Computed values

subsurface phosphorus occupying an interstitial position in Rh(100), 1.7 P atoms/nm², lowest-energy site 2.15–4.3 Å below the surface by rev-vdW-DF2 (remark: this method missed its lab check on pure metals; a host atom moved far off its site) → incorporation energy of P with μ_P = E(PH₃) − 3/2 E(H₂) (gas-phase molecules, negative when exothermic) 0.14 eV, ΔE vs. P(ads) 3.13 eV